| crystal | space group | case | functional | result |
|---|---|---|---|---|
| V5Ni | P2/m | (001)-plane biaxial strain: +1.5% | r²SCAN | a-axis length 3.041 Å; b lattice parameter 4.243 Å; unit-cell parameter c 6.170 Å; calculated density 6.744 g/cm³; average nearest-neighbor distance 2.494 Å; min. Ni–1NN distance 2.493 Å |
| BaAgInSn2 | Imm2 | - | GAM | V/N 31.4 Å³/atom |